{"compound": "AlGa5As6", "space_group": "P2", "system": "point defect Fe_Ga (site 2 of 3), 1 of 10 replaced", "method": "DFT-PBE", "lattice constant a [Å]": 5.749, "lattice constant b [Å]": 5.748, "lattice constant c [Å]": 9.096, "mean distance from the doped site to its 4 nearest neighbours [Å]": 2.427, "change in volume per atom [%]": -0.617}
{"compound": "AuBaAs", "space_group": "P63/mmc", "system": "point defect Ca_Ba, 1 of 8 replaced", "method": "DFT-PBEsol", "lattice constant a [Å]": 4.526, "lattice constant c [Å]": 8.897, "mean distance from the doped site to its 12 nearest neighbours [Å]": 3.376, "change in volume per atom [%]": -2.047}
{"compound": "Ta2Ti", "space_group": "P-3m1", "method": "DFT-PBEsol", "lattice constant a [Å]": 4.603, "lattice constant c [Å]": 2.828, "density [g/cm³]": 13.11, "mean distance to the nearest neighbour [Å]": 2.797, "shortest distance between two atoms [Å]": 2.781}
{"compound": "PtSnSe4", "space_group": "P-3m1", "system": "point defect Al_Sn, 1 of 4 replaced", "method": "rev-vdW-DF2", "lattice constant a [Å]": 3.811, "lattice constant c [Å]": 10.73, "mean distance from the doped site to its 6 nearest neighbours [Å]": 2.607, "change in volume per atom [%]": -3.407}
{"compound": "PbSiGe2", "space_group": "Pmm2", "system": "point defect P_Si, doped with 12.5% phosphorus", "method": "DFT-PBEsol", "lattice constant a [Å]": 4.171, "lattice constant b [Å]": 4.192, "lattice constant c [Å]": 5.981, "mean distance from the doped site to its 4 nearest neighbours [Å]": 2.572, "change in volume per atom [%]": 0.472}
{"compound": "InGaAsSb", "space_group": "R3m", "method": "DFT-PBEsol", "lattice constant a [Å]": 4.306, "lattice constant c [Å]": 21.34, "density [g/cm³]": 5.541, "mean distance to the nearest neighbour [Å]": 2.608, "shortest distance between two atoms [Å]": 2.580}
{"compound": "MoSeTe", "space_group": "P-6m2", "method": "rev-vdW-DF2", "lattice constant a [Å]": 3.416, "lattice constant c [Å]": 13.56}
{"compound": "WNbSSe3", "space_group": "P3m1", "method": "rev-vdW-DF2", "lattice constant a [Å]": 3.345, "lattice constant c [Å]": 12.74}